We ran r2SCAN molecular dynamics on the recoil ejection of Al from the surface of O/Al(111) at a coverage of 1.2 atoms/nm² (kick along the outward normal to the Al atom, which has 9 Al-Al and 1 Al-O bonds to the surface and lies 0.76 Å below the highest atom, 0.83 nm² cell at 0 K, one trajectory after a recoil of 5.224 eV) and found that its greatest force pulling the Al back is 1.51 eV/Å, its rise of the Al at the greatest force is 2.58 Å, its angle of its flight from the normal (as the Al comes clear) is 30 degrees, its kinetic energy of its lateral motion (as the Al comes clear) is 0.09 eV, its kinetic energy of the slab (as the Al comes clear) is 0.22 eV and its largest displacement in the slab (as the Al comes clear) is 0.74 Å.
We ran r2SCAN+rVV10 on an F atom (bonded to C) of intact adsorbed CF2 on HfO2 (amorphous, 6.7 surface OH per nm²) (coverage 0.84 per nm²) (remark: one small patch, and a learned potential made the glass; partly dissociated, with a bond stretched by over 18%; at best metastable, as a reacted form is lower; a bond of the surface opens) and found that its bond length F-C is 1.36 Å and its height above the adsorbate-free surface's top heavy atom is -0.8 Å.
We ran harmonic transition-state theory on r2SCAN+rVV10//rev-vdW-DF2 on the reaction NiCp(NO)* → Ni(NO)* + (Cp)* on Ni-terminated δ-Ni2Si(100) (axes b < a < c) precovered with 2.9 N(CH3)2 per nm² (1.05 nm² cell) (remark: the same calculation in rev-vdW-DF2 missed its lab check on clean surfaces' barriers; the layer rearranges into a higher form than its reference, and a lower one may exist; an adsorbate's ring lies on the surface, and has nearly left its metal; the barrier may be too high, as the path starts above the reactants' lowest state; a lower path, on which other bonds change too, may exist; may be too fast, as any rise to the separated fragments isn't counted) and found that its log10 of the forward rate constant in s⁻¹ (200 °C) is -1.3, its log10 of the forward rate constant in s⁻¹ (300 °C) is 1.3 and its log10 of the forward rate constant in s⁻¹ (400 °C) is 3.2.
We ran r2SCAN+rVV10//rev-vdW-DF2 on the sublimation 1/4 Zn4(C5H9O2)4(Et)4(s) → ZnC7H14O2(g) (C5H9O2 has SMILES [O-]CC1CCCO1) (molecular crystal, space group I41/a, 2 formula units per primitive cell) (remark: the same calculation in rev-vdW-DF2 missed its lab check on differences between like compounds) and found that its static sublimation energy (no vibrations) is 151.5 kJ/mol and its sublimation enthalpy at 298 K is 148.4 kJ/mol.
We ran PBEsol on HSE06 geometries on the Y_Hf–F_O pair in HZO [Pc] (polar orthorhombic phase, Hf and Zr in alternate (001) planes, charge +1, spin 1/2, on the O site with 2 Hf and 1 Zr at a mean 2.11 Å, about C1 symmetry, nucleus: Zr with 7 O at 2.05 to 2.24 Å, 2.17 Å from the atom with the most spin) (remark: a lower, rearranged state exists; the isotropic part is numerically unsure by about 3 MHz; the isotropic part lacks core polarization) and found that its isotropic ⁹¹Zr hyperfine coupling a is 8.64 MHz.
When the V_Si–P_Si pair in 4H-silicon carbide (on the hexagonal site of Si and the quasi-cubic site of Si, net spin 2 μB at charge -1 and 1 μB at charge -2) is calculated with DD-r2SCAN (remark: from an extrapolated curve; such barriers missed their lab check, and real ones can be far lower), the classical capture barrier from the configuration-coordinate curves (electron capture at charge -1) is 0.38 eV.
We ran r2SCAN-D4//ωB97X-D3(BJ) on the gas-phase reaction Ru(C2H5)Cp(CO)2 + SiH3OH → Ru(OSiH3)Cp(CO)2 + C2H6 (second reactant: a molecular model of a lone silanol, in its smallest model; surface modeled: silica) (remark: not checked against measurements) and found that its transition-state enthalpy at 298 K (relative to the separated reactants, singlet path, step 2 of 2) is 79.3 kJ/mol.
We ran rev-vdW-DF2 on the reaction Ti(cyclo[CCHCHCHCH])(CH3)2(Cp)* → Ti(CH3)2(Cp)* + cyclo[CCHCHCHCH]* on Si/Ti-terminated C54-TiSi2(131) (axes a < b < c) and found that its Ti-C distance in the transition state (breaking bond) is 3.23 Å, its magnitude of the transition state's imaginary frequency (rigid slab) is 35 cm-1, its net Bader charge on the adsorbate in the transition state is -0.71 e and its zero-point correction to the forward barrier is -0.10 eV.